## tetragonal CaAu3Si in I4mm
HSE06 hybrid DFT results
remark: doubtful: it relaxed to a cell whose proportions differ from the given one's by over 8%
formation energy from the elements: -0.48 eV/atom

## Ta4AgPd5 in Cmmm
r²SCAN+rVV10 results
formation energy from the elements: -0.18 eV/atom